Simulation summary

boundary diffusion of Mg in fcc Cu along the Σ11 (113)[1-10] symmetric tilt boundary by RPBE (remark: the same calculation in r2SCAN missed its lab check) -> energy change on segregation from the lowest-energy site in bulk Cu (negative if energetically favourable) -0.20 eV